- Ni₂FeTaO₆ [R3, #146], nitrogen-on-oxygen substitution (N_O) (site 1 of 2), 1/24 substitution: DFT (PBEsol) M_tot per cell 19 μB, maximum spin magnetic moment on a single atom 3.690 μB
- ZrNiGe(001) surface [Pnma, #62], slab thickness = 10.9 Å: DFT (PBEsol) surface energy γ 2.6 J/m^2
- ZrTaN₃(100) surface [Pnma, #62], slab thickness = 5.7 Å: HSE06 hybrid DFT average distance from each atom to its closest neighbor 2.055 Å, slab thickness between the outermost nuclei 4.589 Å, minimum atomic pair distance r_min 1.928 Å
- SnPtO₄ [I4₁md, #109], fluorine-on-oxygen substitution (F_O) (next to 1 Pt and 2 Sn), 1/16 substitution: HSE06 hybrid DFT computed max. energy gap near EF 1.767 eV
- hexagonal gadolinium oxysulphide(112̄0) surface [P3̄m1, #164], slab thickness = 5.7 Å: HSE06 hybrid DFT net magnetic moment μ 2.8 μB/atom
- Re₃PtFe₄ [Fmm2, #42]: HSE06 hybrid DFT (remark: doubtful: it includes the strain energy of another functional's geometry) mixing energy relative to ReFe and PtFe in the Pmma structure 344.2 meV atom⁻¹
- EuPtGe(001) surface [P2₁3, #198], slab thickness = 6.5 Å: HSE06 hybrid DFT electronic density of states near the Fermi level (within about 0.2 eV) 0.412 states/eV per atom, electron spin polarization in an energy window around EF -6.70 %, maximum spin magnetic moment on a single atom 6.953 μB
- ZrNbNiP(010) surface [P2₁/m, #11], slab thickness = 8.9 Å: PET-OMat-S (machine-learned potential) surface energy γ 2.2 J/m^2
- Zr₄NiGe(100) surface [I422, #97], slab thickness = 6.5 Å: HSE06 hybrid DFT work function 2.9 eV
- FrLiWO₄ [I4̄, #82]: PBEsol+SOC computed max. energy gap near EF 4.455 eV, computed electronic gap between occupied and empty levels 4.455 eV
- CeTeCl, (001)-oriented slab, ca. 8 Å thick, outermost tellurium exchanged for selenium: PBEsol+SOC work function 4.6 eV
- CsCl-type PdCu, arsenic-on-palladium substitution (As_Pd), 1/16 substitution: DFT (PBEsol) (remark: doubtful) electronic density of states near the Fermi level (within about 0.4 eV) 0.715 states/eV per atom
- Ba₃Au₄Cu₂(010) surface [C2/m, #12], slab thickness = 4.6 Å: DFT (PBEsol) surface energy γ 0.8 J/m^2
- hexagonal tantalum heminitride [P3̄1m, #162]: WC electronic density of states near the Fermi level (within about 0.4 eV) 0.381 states/eV per atom
- Nb₂MoReSe₈ [Pmm2, #25]: optB88-vdW electronic density of states near the Fermi level (within about 0.4 eV) 0.506 states/eV per atom
- Ru₅Rh₃Pt₂ [P3m1, #156]: PBEsol+SOC electronic density of states near the Fermi level (within about 0.4 eV) 1.181 states/eV per atom
- MgYRh₄Sb₂ [R3̄m, #166]: MACE-MPA-0 (machine-learned potential) atomic volume 18 Å³/atom
- NiCu₂Si [I4̄m2, #119]: HSE06 hybrid DFT electronic density of states near the Fermi level (within about 0.2 eV) 0.293 states/eV per atom, Fermi velocity averaged over the Fermi surface 10.00 10⁵ m/s
- Ba₂MgAu₆Si(112̄0) surface [R3̄m, #166], slab thickness = 10.1 Å: r2SCAN meta-GGA surface energy γ 0.7 J/m^2
- RhCo₂ [Fd3̄m, #227]: PBEsol+DMFT largest screened d-shell local moment in the paramagnetic phase 0.881 μB, largest equal-time local magnetic moment of any d shell 1.654 μB
- HfTi₂Si₂(100) surface [P4/mbm, #127], slab thickness = 3.4 Å: DFT (PBEsol) electronic density of states near the Fermi level (within about 0.2 eV) 1.520 states/eV per atom
- Ca₄Cu [Cc, #9], lithium-on-copper substitution (Li_Cu), 1/6 substitution: DFT (PBEsol) substitution energy E_sub 0.1 eV
- trisilver tetroxide, (010)-oriented slab, ca. 9 Å thick, outermost oxygen exchanged for nitrogen: DFT (PBEsol) electronic density of states near the Fermi level (within about 0.2 eV) 0.406 states/eV per atom
- monoclinic Pt₃Si, silver-on-platinum substitution (Ag_Pt) (site 2 of 3), 1/24 substitution: PET-OMat-S (machine-learned potential) substitution energy E_sub 0.9 eV
- La2Ir2Al3 [C2/m]: optB88-vdW atomic volume 21 Å³/atom
- germanium disulphide [I4̄2d, #122], carbon-on-germanium substitution (C_Ge), 1/10 substitution: HSE06 hybrid DFT (remark: doubtful: it includes the strain energy of another functional's geometry) substitution energy E_sub 3.1 eV
- Ti₂W [P3̄m1, #164], neutral titanium on the tungsten site (Ti_W), 27-atom host supercell, Ti-rich regime: DFT (PBEsol) formation energy 0.3 eV
- MgAgCl3 [R-3]: HSEsol computed lowest direct band-gap energy E_dir 4.542 eV
- RhAu4 [I4/m], (110) surface, 13.5 Å film: DFT (PBEsol) surface energy γ 1.5 J/m^2
- HfV2B6 [P6/mmm], (10-10) surface, 4.6 Å film: r2SCAN meta-GGA average distance from each atom to its closest neighbor 1.941 Å, slab thickness between the outermost nuclei 3.081 Å, minimum atomic pair distance r_min 1.692 Å
- ScCuSnS3 [P21/m], Pb substituting for Cu, 1 in 6: HSE06 hybrid DFT computed max. energy gap near EF 0.416 eV, computed electronic gap between occupied and empty levels 0.000 eV
- LaPd₂Ga₂(100) surface [P4/nmm, #129], slab thickness = 8.8 Å: DFT (PBEsol) electronic density of states near the Fermi level (within about 0.2 eV) 0.696 states/eV per atom